Compound; Space group; System; Method; Remark; Result
Ge₂Bi₂S₂Te₃; R3m, #160; -; hybrid DFT (HSE06); -; computed smallest direct gap 1.014 eV
manganese gallium carbide (Mn₂GaC); P6₃/mmc, #194; in the Mo₂GaC lattice; hybrid DFT (HSE06); without LO-TO splitting; top zone-centre optical mode 508 cm-1
intermetallic SrAg₂Ga₂; I4/mmm, #139; -; hybrid DFT (HSE06); without LO-TO splitting; top zone-centre optical mode 192 cm-1
Ge₂Sn; I4₁/amd, #141; -; DFT (r2SCAN); -; "calculated density 5.451 g/cm^3; mean nearest-neighbour (NN) spacing 2.554 angstrom; lattice constant a 4.227 angstrom; unit-cell parameter c 18.00 angstrom; mean bond length between the Sn site and its 4 nearest neighbours 2.633 angstrom"
calcium cadmium telluride (Ca₂CdTe₃); P3̄m1, #164; -; DFT (PBEsol); -; atomic volume 29.9 Å³/atom
La₃Y₃In₂GaGe₃; C2, #5; -; DFT (PBEsol); -; bulk modulus 66 GPa
ZrNiSn; P63mc; -; MACE-MPA-0 (machine-learned potential); -; min. optical phonon freq. at Γ (imag. as negative) 111.2 cm-1
B8 MgTe; -; shear strain of +4.5% between the [11̄00] and [112̄0] directions; DFT (PBEsol); -; "E_strained − E_unstrained 3.586 meV atom⁻¹; shear stress 0.990 GPa"
CdZn₃SeS₂Te; Cm, #8; -; DFT (r2SCAN); doubtful; hole effective mass m_h* harmonically averaged over directions 0.379 mₑ
sodium indium gallium iodide (NaIn₂GaI₄); P2/m, #10; +0.75% axial strain in the [001] direction; DFT (r2SCAN); without LO-TO splitting; top zone-centre optical mode 125 cm-1
silver aluminum telluride (AgAlTe₂); R3̄m, #166; -; r2SCAN+D3(BJ)-ATM; -; hole effective mass m_h* harmonically averaged over directions 0.390 mₑ
scandium gallium nitride (Sc₂GaN₃); C2/m, #12; in the Sc₂InN₃ lattice; hybrid DFT (HSE06); -; computed smallest direct gap 2.149 eV
nickel indium antimonide (Ni₉In₂Sb); P3̄m1, #164; -; hybrid DFT (HSE06); doubtful: the cell isn't fully relaxed; computed energy gap 0.00 eV
Ti2MoAlC2; P63mc; -; MS1; -; E_f -0.65 eV/atom
Pt2Mo-type VNi₂; Immm, #71; (010) plane strained biaxially by +1.6%, remaining dimensions unchanged; hybrid DFT (HSE06); -; "N(E) within ~0.2 eV of E_F 0.631 states/eV per atom; Fermi velocity averaged over the Fermi surface 4.808 10⁵ m/s; E_strained − E_unstrained 8.308 meV atom⁻¹; mean in-plane stress (negative in compression) 7.265 GPa"
lithium magnesium phosphide (LiMgP); P6₃mc, #186; -; DFT (PBEsol); -; electron effective mass 0.36 mₑ